Simulation summary

Na2NiPbO4 [#10], neutral interstitial H (H_i), 32-atom cell
functional: DFT (PBEsol)
remark: doubtful: the moment doesn't fit the electron count, so bands are partly filled on this k-mesh
total magnetic moment per cell: 7.832 μ_B
maximum spin magnetic moment on a single atom: 1.550 μ_B

Ba2RuAlO6 [#166], neutral vacant O site (Va_O) (site 2 of 2), 40-atom cell
functional: r2SCAN+D3(BJ)
remark: not the ground state
total magnetic moment per cell: 10 μ_B
maximum spin magnetic moment on a single atom: 1.629 μ_B

chalcopyrite CuInTe2, Mn incorporated on the Cu sublattice (Mn_Cu), 1 in 10
functional: SOGGA11
remark: doubtful: the moment doesn't fit the electron count, so bands are partly filled on this k-mesh
total magnetic moment per cell: 4.677 μ_B
maximum spin magnetic moment on a single atom: 4.107 μ_B

ZrS2I2 [#12], neutral I-on-S antisite defect (I_S) (site 1 of 2), 30-atom cell
functional: DFT (LDA)
total magnetic moment per cell: 1 μ_B
maximum spin magnetic moment on a single atom: 0.543 μ_B

W2SeTe3 [P-6m2], Fe substituting for W (site 1 of 3), 1 in 12
functional: r2SCAN+rVV10
total magnetic moment per cell: 2.092 μ_B
maximum spin magnetic moment on a single atom: 3.465 μ_B

RhIrB2O6 [R-3], Pt substituting for Ir, 1 in 4
functional: BLYP
total magnetic moment per cell: 1 μ_B
maximum spin magnetic moment on a single atom: 0.403 μ_B

RbLiO [Pnma], As substituting for O, 1 in 8
functional: DFT (r2SCAN)
total magnetic moment per cell: 1 μ_B
maximum spin magnetic moment on a single atom: 0.442 μ_B

LiNbO3-type MgTiO3 [R3c], Ba substituting for Ti, 1 in 14
functional: DFT (r2SCAN)
total magnetic moment per cell: 2 μ_B
maximum spin magnetic moment on a single atom: 0.410 μ_B

SiO2 [Pnnm], Al substituting for Si, 1 in 16
functional: DFT (PBEsol)
total magnetic moment per cell: 1 μ_B
maximum spin magnetic moment on a single atom: 0.166 μ_B

MgPd3O6 [#65], Ir incorporated on the Pd sublattice (Ir_Pd) (6-fold site), 1 in 12
functional: r2SCAN+D3(BJ)-ATM
total magnetic moment per cell: 1 μ_B
maximum spin magnetic moment on a single atom: 0.508 μ_B

KLaSiS4 [#4], neutral K-on-La antisite defect (K_La), 28-atom cell
functional: DFT (r2SCAN)
remark: doubtful: the moment doesn't fit the electron count, so bands are partly filled on this k-mesh
total magnetic moment per cell: 1.333 μ_B
maximum spin magnetic moment on a single atom: 0.209 μ_B

Ga6NP5 [#21], neutral P self-interstitial (P_i), 24-atom cell
functional: DFT (LDA)
total magnetic moment per cell: 0.969 μ_B
maximum spin magnetic moment on a single atom: 0.407 μ_B

CuAlSnSe4 [#74], Ni incorporated on the Cu sublattice (Ni_Cu), 1 in 4
functional: DFT (PBEsol)
remark: doubtful: the moment doesn't fit the electron count, so bands are partly filled on this k-mesh
total magnetic moment per cell: 1.111 μ_B
maximum spin magnetic moment on a single atom: 0.663 μ_B

orthorhombic CuGeO3 [#51], Ni incorporated on the Cu sublattice (Ni_Cu), 1 in 6
functional: DFT (r2SCAN)
remark: not the ground state
total magnetic moment per cell: 7 μ_B
maximum spin magnetic moment on a single atom: 1.695 μ_B

Mg3ZnSe4 [P-43m], Sb substituting for Se, 1 in 16
functional: r2SCAN+D3(BJ)-ATM
total magnetic moment per cell: 1 μ_B
maximum spin magnetic moment on a single atom: 0.279 μ_B

rhombohedral KNbO3 [R3m], Ta substituting for K, 1 in 7
functional: DFT (r2SCAN)
remark: doubtful
total magnetic moment per cell: 1.942 μ_B

LaYO2Te [#107], Sb incorporated on the Te sublattice (Sb_Te), 1 in 5
functional: DFT (r2SCAN)
total magnetic moment per cell: 1 μ_B
maximum spin magnetic moment on a single atom: 0.386 μ_B

In7GaP2As6 [#25], neutral Ga-on-As antisite defect (Ga_As) (site 2 of 4), 32-atom cell
functional: DFT (r2SCAN)
remark: doubtful: the moment doesn't fit the electron count, so bands are partly filled on this k-mesh
total magnetic moment per cell: 0.593 μ_B
maximum spin magnetic moment on a single atom: 0.107 μ_B

wolframite-type GaTaO4, Hg incorporated on the Ga sublattice (Hg_Ga), 1 in 4
functional: AK13
total magnetic moment per cell: 1 μ_B
maximum spin magnetic moment on a single atom: 0.198 μ_B

KVS2O8 [#148], neutral vacant S site (Va_S), 36-atom cell
functional: SOGGA
remark: doubtful: the moment doesn't fit the electron count, so bands are partly filled on this k-mesh
total magnetic moment per cell: 2.793 μ_B
maximum spin magnetic moment on a single atom: 1.044 μ_B

trirutile Ta2VO6, Te incorporated on the Ta sublattice (Te_Ta), 25% Te
functional: r2SCAN+D3(BJ)-ATM
remark: not the ground state
total magnetic moment per cell: 5 μ_B
maximum spin magnetic moment on a single atom: 1.985 μ_B

wolframite-type NiMoO4 [#13], La incorporated on the Mo sublattice (La_Mo), 1 in 4
functional: MS-PBEl
remark: not the ground state
total magnetic moment per cell: 4.999 μ_B
maximum spin magnetic moment on a single atom: 1.618 μ_B

Te4O9 [#148], Nb incorporated on the Te sublattice (Nb_Te) (6-fold site), 1 in 8
functional: r2SCAN+rVV10
remark: doubtful
total magnetic moment per cell: 0.407 μ_B
maximum spin magnetic moment on a single atom: 0.027 μ_B

BaCaCuBiO5 [#99], Cl incorporated on the O sublattice (Cl_O) (4-fold site), 1 in 20
functional: hybrid DFT (HSE06)
remark: doubtful
total magnetic moment per cell: 0.498 μ_B
maximum spin magnetic moment on a single atom: 0.676 μ_B

ScAuO3 [Cmmm], Zn substituting for Au (site 2 of 2), 1 in 6
functional: DFT (PBEsol)
total magnetic moment per cell: 1 μ_B
maximum spin magnetic moment on a single atom: 0.143 μ_B

6H-Ba4Ta2O9 [#176], Hf incorporated on the Ba sublattice (Hf_Ba) (site 2 of 3), 1 in 8
functional: DFT (LDA)
remark: doubtful
total magnetic moment per cell: 0.204 μ_B
maximum spin magnetic moment on a single atom: 0.042 μ_B

Mg3Cd3S4Te2 [Pm], neutral Mg vacancy (site 1 of 3), 24-atom cell
functional: DFT (PBEsol)
remark: doubtful: the moment doesn't fit the electron count, so bands are partly filled on this k-mesh
total magnetic moment per cell: 1.053 μ_B
maximum spin magnetic moment on a single atom: 0.195 μ_B

MgV2O6 [#15], In incorporated on the Mg sublattice (In_Mg), 1 in 4
functional: r2SCAN+D3(BJ)
total magnetic moment per cell: 1 μ_B
maximum spin magnetic moment on a single atom: 0.193 μ_B

Al7As2Sb5 [P1], neutral Sb-on-Al antisite (site 7 of 7), 42-atom cell
functional: DFT (PBEsol)
remark: doubtful
total magnetic moment per cell: 0.219 μ_B
maximum spin magnetic moment on a single atom: 0.031 μ_B

In7GaP4As4 [#25], neutral P self-interstitial (P_i), 32-atom cell
functional: DFT (r2SCAN)
total magnetic moment per cell: 1 μ_B
maximum spin magnetic moment on a single atom: 0.182 μ_B

InAl3P3As [#160], neutral In-on-P antisite defect (In_P) (next to 1 Al and 3 In), 32-atom cell
functional: BLYP
remark: doubtful
total magnetic moment per cell: 0.179 μ_B
maximum spin magnetic moment on a single atom: 0.056 μ_B

delafossite LaCuO2, Ge incorporated on the Cu sublattice (Ge_Cu), 1 in 8
functional: DFT (r2SCAN)
total magnetic moment per cell: 1 μ_B
maximum spin magnetic moment on a single atom: 0.108 μ_B